## Ag1 Mg1 [R-3m], (10-10) face, t_film = 3.5 Å
PET-OMAD-S (machine-learned potential) results
E_surf: 0.9 J/m²